Compound, Symmetry, System, Method, Remark, Result
HfO2 in the monoclinic P21/c phase, -, "film constrained in plane to the (101) net of the polar phase, biaxially strained by -2%, in its own energetically favored orientation", LDA, not checked against measurements; the monoclinic phase is strongly distorted, shortest pseudocubic lattice parameter 4.878 Å; middle pseudocubic lattice parameter 5.139 Å; long-axis lattice parameter of the pseudocubic cell 5.414 Å
Sc substitutional at the Mo site of freestanding single-layer 2H-MoS2, -, -, HSE, "the spin is unsure; may be a broken-symmetry spin state; such sites, shapes and spins missed their lab check", overall spin moment when the charge is +1 0.0 μB
V_O–N complex near the a-Al2O3/a-InGaZnO4 interface, -, 0.6 Å into the a-Al2O3 from interface 1, HISS, one site in one model; a metastable level in HSE06; includes a wider rearrangement of the stack; its depth differs with its charge; the same calculation in HSE06 missed its lab check, "ε(+1/0) − E_VBM, a-InGaZnO4 2.20 eV"
the gas-phase dissociative electron attachment e⁻ + MoClI → MoCl⁻ + I, -, -, CCSD(T)//ωB97X-D3(BJ), not checked against measurements; a ground state's spin is unsure, 0 K thermochemical threshold energy 1.40 eV
AlN, F-43m, intrinsic stacking fault on (111), PBEsol on r2SCAN geometries, -, "electron potential-energy step across the fault, towards the cation face 0.476 eV"
a-InGaZnO4 (cooling rate 270 K/ps), -, "O atom (bonded to 2 Ga and 1 Zn at 1.82 to 2.12 Å), defect-free, melt-quenched sample 7", HSE06 on r2SCAN geometries, such values missed their lab check; a learned potential made the glass, nuclear quadrupole coupling constant C_Q of ¹⁷O 5.36 MHz
"Cu_4/SiO2(101) (α-cristobalite, 4.9 Si-H nm⁻²)", -, minimum-energy surface-parallel geometry, r2SCAN+rVV10, -, "closest Cu···Cu contact within the cluster 2.25 Å; shortest distance to a surface H atom 1.57 Å; total Bader charge of the cluster 0.01 e; Hirshfeld-partitioned net spin moment on the supported cluster 0.0 μB; E_adh, frozen free-cluster reference (positive = bound) 1.69 eV"
interstitial C at the Σ5 (310)[001] symmetric tilt grain boundary in θ-CuAl2, -, "most stable site, one solute atom per 0.91 nm²", r²SCAN, -, solute-to-nearest-Al distance for the C solute 1.99 Å; Bader charge of the C solute -3.09 e; V_Vor(C solute) 10.2 Å3
"atomic Cl adsorbed on chlorinated α-Al2O3(0001), with 5.1 terminal Cl and 5.1 bridging OH per nm²", -, coverage 0.73 per nm², rev-vdW-DF2//r2SCAN+rVV10, not checked against measurements, adsorption energy (negative if bound) -0.96 eV; E_ads (vs. ½ Cl2) 0.46 eV
the reaction BHBr* → BH* + Br* on Mo(110), -, -, r2SCAN+rVV10//rev-vdW-DF2, the same calculation in rev-vdW-DF2 missed its lab check, Ea from the adsorbed reactant 0.07 eV
O interstitial in amorphous Ga-Zn-O (Ga:Zn = 2:1), -, "peroxide dumbbell when relaxed at charge 0, O–Ga 1.94/1.96 Å at one end, O–Ga 1.89 Å and O–Zn 2.33 Å at the other", r²SCAN, "a learned potential made the glass; not checked against measurements, and a related check on crystals missed; a single hole may be bound too weakly; one site in one model", double acceptor level (1−/2−) below Ec 1.26 eV; double acceptor level (1−/2−) above Ev 0.40 eV
H at an interstitial site near the interface between (0001)-oriented 4H-SiC and its Al2O3 overlayer, -, "3.7 Å into the amorphous Al2O3 from interface 1, the Si face, (0001), of 4H-SiC against Al2O3, bonded to 1 O at charge +1, bonded to 2 Al at charge -1", HSE, one site in one model; its depth differs with its charge, "integrated spin density in charge state -1 0.00 μB; shortest bond length of the H atom, to Al, charge state -1 1.706 Å; intrinsic atomic orbital (IAO) partial charge of H in charge state -1 -0.28 e"
"Mo(CO)6 adsorbed on Ge(100)-(2×1), with one Cl on each dimer atom", -, "coverage 0.78 per nm², intact", r2SCAN+rVV10, -, "deformation energy of the substrate 0.15 eV; distortion energy of the adsorbate, E_dist,ads 0.00 eV; interaction energy of the strained adsorbate and surface in the distortion/interaction analysis -0.64 eV; ΔEc,nl on adsorption (nonlocal dispersion term) -0.49 eV"
gaseous C2H5I⁻, -, "doublet, in loosely held pieces, anion of: iodoethane", ωB97X-D3(BJ), -, charge on the I atom from Hirshfeld population analysis (HPA) -0.88 e; spin population (Hirshfeld) of the iodine atom 0.00
"AlN:Ga (8.33 cat%), layered hexagonal structure with the layers fixed flat", -, "fully relaxed, single Al44Ga4N48 SQS", r2SCAN+rVV10, -, Bader charge of Al (average) 2.53 e; Bader charge of Ga (average) 1.74 e; Bader charge of N (average) -2.46 e
adsorbed GeH4 on bare Ru(0001), -, "coverage 0.99 per nm², reacted: split into GeH (on Ru) and 3 × H (on Ru), 3 Ge-H bonds opened", r2SCAN+rVV10, this method missed its lab check, "reactive chemisorption energy, gas-phase reference (negative = exothermic) -4.09 eV"